DFT results

* Co₂KSe₂ [I4/mmm, No. 139]: DFT-HSE06 calculated bandgap 1.41 eV